First-principles data

crystal & space group & case & theory & remark & result & experiment \\
\hline
MgSnGeSiN$_4$ & P1, triclinic & - & DFT (PBE) & - & mean distance from Sn to its 4 nearest neighbours 2.362 Å & - \\
ZrRuN2 & R-3m & (11-20) surface, 9.9 Å film & rev-vdW-DF2 & - & computed band gap 0.0 eV & - \\
HfSiC$_2$ & P1, triclinic & boron substitutional on carbon (site 6 of 8), 1 in every 16 substituted & DFT-LDA & doubtful: the moment doesn't fit the electron count, so bands are partly filled on this k-mesh & net spin moment of the cell 0.765 μB; largest spin moment on one atom 0.270 μB & - \\
PtGe$_2$ & - & (010)-oriented slab, approximately 12 Å thick & DFT (PBEsol) & - & lattice constant a 2.920 Å; lattice constant b 5.780 Å; mean distance to the nearest neighbour 2.476 Å; height between the outermost atoms 10.68 Å & - \\
MgHgSeTe & R3m, rhombohedral & (11-20) surface plane, 8.9 Å thick & DFT (PBE) & doubtful: it includes the strain energy of another functional's geometry & surface energy 0.2 J/m2 & - \\
SnGeS$_2$ & P2$_1$/m, monoclinic & ultrathin sheet, N = 2 layers & LDA (VWN) & - & computed band gap 0.8 eV & - \\
SnGeSi$_6$ & Amm2, orthorhombic & - & DFT (PBEsol) & - & volume 22 Å³/atom & - \\
WMoS2Se2 & Cm & sheet, 2 layers & HSE06@PBE & doubtful & electron affinity 3.5 eV & - \\
KF & Fm-3m, cubic & - & DFT (PBEsol) & - & lattice constant a 5.293 Å; density 2.602 g/cm³; mean distance to the nearest neighbour 2.646 Å; shortest distance between two atoms 2.646 Å & a = 5.347 Å (298 K), density 2.48 g/cm³ (carobbiite) \\
CdZnS$_2$ & P3m1, trigonal & (11-20) surface plane, 3.9 Å thick & HSE06@PBE & - & computed band gap 3.7 eV & - \\
Zr$_2$TiN$_3$ & I4/mmm, tetragonal & - & DFT (PBE) & - & lattice constant a 3.180 Å; lattice constant c 13.48 Å; density 6.635 g/cm³; mean distance to the nearest neighbour 2.193 Å; shortest distance between two atoms 2.169 Å & - \\
FeNiAs$_4$ & R-3m, rhombohedral & - & PET-OMat-S (machine-learned potential) & - & bulk modulus 127 GPa & - \\
Nb$_2$WMo$_2$ & Fmm2, orthorhombic & (0 1 0) surface plane, 6.8 Å thick & DFT (PBEsol) & - & work function 4.4 eV & - \\
GaTaTe$_4$ & P2/m, monoclinic & ultrathin sheet, N = 3 layers & r2SCAN meta-GGA & - & work function 5.0 eV & - \\
SnP$_2$O$_6$ & R3, rhombohedral & - & HSE06@PBE & - & computed gap between filled and empty levels 3.018 eV & - \\
m-HfO$_2$ & - & (0 0 1) surface plane, 10.3 Å thick & PW91 & - & ionization energy 6.9 eV & - \\
Zr$_2$SiGe & P2$_1$/m, monoclinic & (0 1 0) surface plane, 3.9 Å thick & r2SCAN meta-GGA & - & computed band gap 0.0 eV & - \\
NiPd3SiGe3 & Pm & - & PET-OMat-S (machine-learned potential) & - & volume 16 Å³/atom & - \\
Mg$_4$Se$_3$S & Pm-3m, cubic & - & DFT (PBE) & - & volume 20 Å³/atom & - \\
TaRu$_3$ & Pm-3m, cubic & (1 1 1) surface plane, 4.5 Å thick & DFT (PBEsol) & - & work function 4.8 eV & - \\
ZnBi & Pbca, orthorhombic & - & PET-OMat-S (machine-learned potential) & - & energy of formation 0.1 eV/atom & - \\
In$_3$Al$_3$P$_3$Sb$_2$As & P31m, trigonal & (10-10) surface plane, 18.9 Å thick & r2SCAN meta-GGA & - & ionization energy 4.6 eV & - \\
HfZrN2 & P-6m2 & - & DFT (PBE) & - & density of states within about 0.4 eV of the Fermi level 0.276 states/eV per atom & - \\
ZrGeO4 & Cmmm & - & DFT (PBE) & - & lattice constant a 6.602 Å; lattice constant b 6.750 Å; lattice constant c 3.086 Å; density 5.503 g/cm³; mean distance to the nearest neighbour 1.963 Å; shortest distance between two atoms 1.917 Å & - \\